DFT results

r2SCAN+SOC gives tetragonal Cr4AlGa (#123) (superlattice, 1/1 stacking) (remark: doubtful) a net moment of 0.3 μB/atom.
PBEsol predicts that tetragonal MgMnSe2 (#123) (superlattice, 3/3 stacking) (remark: not the ground state) has a net moment of 1.2 μB/atom.